DFT results

crystal, space group, system, method, result
alpha-zirconium, P63/mmc, "biaxial ε∥ = -1.5%, (10-10) plane", PW91+SOC, D(E) averaged from about 0.2 eV below to about 0.2 eV above EF 1.040 states/eV per atom
bct Sn, I4/mmm, -, DFT (LDA), D(E) averaged from about 0.2 eV below to about 0.2 eV above EF 0.526 states/eV per atom; mean Fermi speed 15.00 10⁵ m/s